- Na2Y2B2TeO10 in P21/c: r2SCAN meta-GGA nearest neighbours (B–O) 1.35 Å, nearest neighbours (Te–O) 1.90 Å, nearest neighbours (Y–O) 2.20 Å, nearest neighbours (Na–O) 2.31 Å
- SrLaPt$_2$ in Amm2: r2SCAN meta-GGA nearest neighbours (Pt–Pt) 2.92 Å, nearest neighbours (La–Pt) 3.08 Å, nearest neighbours (Sr–Pt) 3.09 Å
- Ra$_2$CuScO$_4$ in P4/mmm: r2SCAN meta-GGA nearest neighbours (Cu–O) 1.79 Å, nearest neighbours (Sc–O) 2.10 Å, nearest neighbours (Ra–O) 2.84 Å
- Sr3CaLa2Te6 in C2/m: r²SCAN+rVV10 nearest neighbours (Ca–Te) 3.20 Å, nearest neighbours (La–Te) 3.24 Å, nearest neighbours (Sr–Te) 3.27 Å
- AlSiAs$_3$ in Pnma: r2SCAN meta-GGA nearest neighbours (Si–As) 2.36 Å, nearest neighbours (Al–As) 2.53 Å
- YAg$_5$Ga$_7$ in Imm2: r2SCAN meta-GGA nearest neighbours (Ga–Ga) 2.54 Å, nearest neighbours (Ag–Ga) 2.66 Å, nearest neighbours (Y–Ga) 3.12 Å
- CdTh(PO$_4$)$_2$ in P$\bar{1}$: r2SCAN meta-GGA nearest neighbours (P–O) 1.53 Å, nearest neighbours (Cd–O) 2.32 Å, nearest neighbours (Th–O) 2.44 Å
- La$_6$Ru$_2$RhAu in R3: r2SCAN meta-GGA nearest neighbours (La–Rh) 2.84 Å, nearest neighbours (La–Ru) 2.86 Å, nearest neighbours (La–Au) 3.04 Å
- PaSiB in P$\bar{6}$m2: r2SCAN meta-GGA nearest neighbours (Si–B) 2.03 Å, nearest neighbours (Pa–Si) 2.93 Å
- Ca$_2$CrRhO$_6$ in P2$_1$/c: r²SCAN+U nearest neighbours (Cr–O) 1.93 Å, nearest neighbours (Rh–O) 1.97 Å, nearest neighbours (Ca–O) 2.29 Å
- NiPdTeO6 in P42nm: r²SCAN+U nearest neighbours (Te–O) 1.94 Å, nearest neighbours (Pd–O) 1.99 Å, nearest neighbours (Ni–O) 2.00 Å
- Ba$_2$PN$_3$ in Cmce: r2SCAN meta-GGA nearest neighbours (P–N) 1.62 Å, nearest neighbours (Ba–N) 2.69 Å
- NdMnGe in P4/nmm: r2SCAN meta-GGA nearest neighbours (Mn–Ge) 2.64 Å, nearest neighbours (Nd–Ge) 3.12 Å
- VFe$_2$Pd$_5$ in Pbam: r2SCAN meta-GGA nearest neighbours (V–Pd) 2.66 Å, nearest neighbours (Fe–Pd) 2.67 Å
- WN2 in Fd-3m: r2SCAN meta-GGA nearest neighbours (W–N) 1.84 Å
- Ca2Cu2Si in C2/c: r2SCAN meta-GGA nearest neighbours (Cu–Si) 2.46 Å, nearest neighbours (Ca–Cu) 2.94 Å
- Ba$_6$Ag$_2$AuO in P2$_1$/c: r2SCAN meta-GGA nearest neighbours (Ba–O) 2.74 Å, nearest neighbours (Ba–Au) 3.22 Å, nearest neighbours (Ba–Ag) 3.39 Å
- Ca$_5$ZnPb$_3$ in P6$_3$/mcm: r2SCAN meta-GGA nearest neighbours (Ca–Zn) 3.09 Å, nearest neighbours (Ca–Pb) 3.25 Å
- Ti4CoGa in P4/mcc: r2SCAN meta-GGA nearest neighbours (Ti–Co) 2.51 Å, nearest neighbours (Ga–Ga) 2.55 Å
- Mg$_5$Au$_2$Ga in Pbam: r2SCAN meta-GGA nearest neighbours (Mg–Ga) 2.74 Å, nearest neighbours (Mg–Au) 2.79 Å
- Ti11Co4In9 in Cmmm: r2SCAN meta-GGA nearest neighbours (Ti–Co) 2.51 Å, nearest neighbours (Co–In) 2.82 Å, nearest neighbours (Ti–In) 2.85 Å, nearest neighbours (Ti–Ti) 2.89 Å
- Sb3TeAt7 in P3m1: r²SCAN+rVV10 nearest neighbours (Sb–Te) 2.97 Å, nearest neighbours (Sb–At) 3.12 Å
- NiGaIO$_6$ in P$\bar{3}$1c: r2SCAN meta-GGA nearest neighbours (I–O) 1.89 Å, nearest neighbours (Ga–O) 1.97 Å, nearest neighbours (Ni–O) 2.11 Å
- Y$_2$Ni$_4$RuGa$_3$ in P$\bar{4}$m2: r2SCAN meta-GGA nearest neighbours (Ni–Ga) 2.37 Å, nearest neighbours (Ni–Ru) 2.42 Å, nearest neighbours (Y–Ni) 2.99 Å